Calculated properties

| crystal | case | theory | remark | result |
|---|---|---|---|---|
| amorphous InGaZnO₄ generated with a cooling rate of 3 K/ps | O atom (bonded to 1 In, 1 Ga and 1 Zn; 2.58 Å from the defect) at interstitial H (charge -1; as H on metal; nearest metals Ga at 1.8 Å, In at 1.9 Å, Ga at 2.6 Å, In at 2.8 Å and Zn at 3.5 Å) | HSE06 on r2SCAN geometries | such values missed their lab check; a learned potential made the glass; usually not the lowest form at this charge; includes a lasting rearrangement of the glass | ¹⁷O C_Q 4.84 MHz |
| gas-phase oxidative addition of CH₃OH to RuCl₂(CO)₂ to form RuH(CH₃O)Cl₂(CO)₂ | - | PW6B95-D3(BJ)//ωB97X-D3(BJ) | the same calculation in ωB97M-V missed its lab check on activation energies | ΔH‡(298 K) relative to separated reactants on the singlet surface 129.5 kJ mol⁻¹ |
| amorphous mixed oxide of indium, gallium and zinc in the atomic proportions 1:3:2 | Ga atom (bonded to 4 O at 1.82 to 1.89 Å) (the lower in coupling of 2 such), defect-free quenched configuration #8 | r2SCAN with semicore states | such values missed their lab check; a learned potential made the glass; the sign means little, as η is near 1 | ⁷¹Ga quadrupolar coupling constant C_Q -23.4 MHz |
| Ca/W co-substituted HfO₂ (monoclinic, P21/c) with cation fractions of 3.12% and 3.12%, respectively | 0 GPa, Hf₃₀CaWO₆₄ quasirandom supercell, single configuration | r2SCAN+rVV10 | - | average Bader charge of Ca 1.57 e; average Bader charge of Hf 2.72 e; average Bader charge of W 3.14 e; average Bader charge of O -1.35 e |
| a-InZnO (In:Zn = 1:1) | In atom (bonded to 6 O; 3.67 Å from the defect) at an O vacancy holding two H (charge 0; as two H on metals; the missing O was bonded to 3 In and 1 Zn; nearest metals Zn at 1.9 Å, In at 2.1 Å, In at 2.2 Å, In at 2.8 Å and In at 3.0 Å) | r²SCAN | such values missed their lab check, which had only other elements; a learned potential made the glass | C_Q (e²qQ/h) of ¹¹⁵In -139 MHz; EFG asymmetry parameter η 0.86 |
| germanium | substitutional cobalt dopant, at the measured lattice, charge -2, spin 3/2, about Td symmetry, nucleus: Co with 4 Ge at 2.35 to 2.36 Å, part of the defect and with the most spin | PBEsol on HSE06 geometries | transition-metal guests' couplings missed their lab check; the orbital term is left out, and may be large | ⁵⁹Co isotropic hyperfine parameter a -29.2 MHz; ⁵⁹Co anisotropic HFCC T (A_∥ = a_iso + 2T) 0.00 MHz |
| a-HfO₂ with OH coverage of 6.7 nm⁻² | C atom (bonded to H and 2 C; one of 5 alike) of intact adsorbed PhSH, adsorbate coverage of 0.84 per nm² | HSE06 ΔSCF on r2SCAN+rVV10 geometries | not checked against measurements; one small patch, and a learned potential made the glass | core-level C 1s binding-energy shift (relative to C bonded to H and 2 C in gaseous PhSH, a mean over 5 such atoms) -0.63 eV |
| orthorhombic tantalum(V) nitride | substitutional rhodium on the tantalum site, 8f site, 6-fold N coordination, ⟨d⟩ = 2.09 Å | DD-RSH-CAM | this charge state isn't settled | shortest Rh–N separation, defect charge +5 1.82 Å; Rh displacement from the ideal lattice site, charge state +5 0.28 Å; shortest Rh–N separation, defect charge +4 1.90 Å; Rh displacement from the ideal lattice site, charge state +4 0.22 Å; shortest Rh–N separation, defect charge +3 1.94 Å; Rh displacement from the ideal lattice site, charge state +3 0.13 Å |
| initially bare 4H-SiC(112̄0) after adsorption of 11.2 HCl per nm² | 1.07 nm² slab cell | r2SCAN+rVV10 | a rebuilt layer, which a real surface needn't reach | average Bader charge on added Cl atoms coordinated to 1 Si -0.77 e; mean bonded Cl-Si interatomic distance, added Cl attached to 1 Si 2.059 Å |
| an O vacancy with added H near the interface of amorphous Al2O3 on monolayer WSe2 | 1.7 Å into the amorphous Al2O3 from interface 1 | TASK | one site in one model; shallow levels aren't counted | stable charge state across the band gap of monolayer WSe₂ 1 e |
| GaCl3 adsorbed on bare monoclinic ZrO2(-111) | coverage 0.75 per nm², intact | HSE06-D3//r2SCAN+rVV10 | not checked against measurements; counts from the monomer, though the vapour can be largely dimers | adsorbate binding energy E_b (more negative = stronger binding) -3.11 eV |
| wurtzite ZnS with Ca on 33.3% of the cation sites | stress-free, one quasi-random Zn32Ca16S48 cell, lowest unconstrained path found for polarization reversal in 48 formula units | r2SCAN+rVV10 | - | cell volume per cation at the saddle point 44.38 Å^3; lattice parameter ratio c/a of the transition-state structure 1.589; computed band gap (at the transition state) 2.63 eV |